Calculated properties

Compound  Case  Theory  Remark  (+4/+2) charge transition level above the VBM of 4H-SiC [eV]  (+3/+2) charge transition level above the VBM of 4H-SiC [eV]
Si vacancy with added 2 H near the interface of nitrided SiO2 on 4H-SiC(11-20)  d = 2.2 Å into 4H-SiC from interface 1  r2SCAN meta-GGA  one site in one model; one charge is only metastable; the passivant doesn't stay bonded at the defect; the defect moves or rebonds away from this site; includes a wider rearrangement of the stack; its rebonding leaves an atom further out short of a bond; its depth differs with its charge; the same calculation in HSE06 missed its lab check  -0.65  -1.48